Q: What does DFT-r2SCAN give for Cu2BeSnTe4 [I-42m]?
A: The E_f is -0.23 eV per atom.

Q: What does DFT-r2SCAN give for Mn3CoSi [P213]?
A: The E_f is -0.28 eV per atom.

Q: What does r²SCAN+U give for Li2FeW2O8 [P-1]?
A: The E_f is -2.23 eV per atom.

Task: estimate the DFT-r2SCAN result for Sc2Fe [P-1].
Answer: E_f 0.03 eV per atom